DFT results

formula & symmetry & system & theory & remark & result \\
\hline
orthorhombic bromine & Cmce, orthorhombic & - & r²SCANh & - & calculated direct gap E_g,dir 2.692 eV \\
SrTaNO2 & Pmc21 & - & r2SCAN meta-GGA & doubtful & hole conductivity effective mass (directional harmonic mean) 0.708 m_0 \\
rhombohedral iron platinum oxide (FePtO3) & R-3, rhombohedral & - & MACE-MPA-0 (machine-learned potential) & not the ground state & min. optical phonon freq. at Γ (imag. as negative) 112.3 1/cm \\
rhombohedral Ag-Pd-Al compound Ag5PdAl9 & R3, rhombohedral & - & GGA-PBEsol & - & N(E) within ~0.4 eV of E_F 0.277 states/eV per atom \\
tetragonal hafnium cobalt nickel germanide (Hf4CoNi3Ge4) & I-42m, tetragonal & - & BLYP & - & N(E) within ~0.4 eV of E_F 0.638 states/eV per atom \\
trigonal NbHf2Se3Te3 & P3m1, trigonal & -1% isotropic strain within the (0001) plane & HSE06 hybrid DFT & - & calculated energy gap 0.0 eV \\
orthorhombic Sr-Ag-Sn compound SrAg2Sn2 & Pmmn, orthorhombic & - & PET-OMat-S (machine-learned potential) & - & formation energy from the elements -0.4 eV/atom \\
tetragonal palladium copper germanide (Pd4Cu3Ge) & I4/mmm, tetragonal & - & MACE-MPA-0 (machine-learned potential) & - & elastic stiffness coefficient c11 234.9 GPa; elastic stiffness coefficient c12 64.88 GPa; elastic stiffness coefficient c13 146.5 GPa; elastic stiffness coefficient c33 157.1 GPa; elastic stiffness coefficient c44 73.55 GPa \\
B8 barium monoxide & - & - & DFT-LDA & - & mean atomic volume 20 Å³ per atom \\
TiCuAgF8 & P3m1 & at 4 GPa & BEEF-vdW & doubtful & N(E) within ~0.4 eV of E_F 0.528 states/eV per atom; maximum spin magnetic moment on a single atom 0.329 Bohr magnetons \\
Ti8NiZn3 & P4/mmm & - & HISS & - & calculated energy gap 0.0 eV \\
tetragonal Nb-Mo compound Nb2Mo5 & I4/mmm, tetragonal & +1.6% uniaxial strain parallel to [110] & r²SCAN+SOC & - & N(E) within ~0.2 eV of E_F 0.505 states/eV per atom \\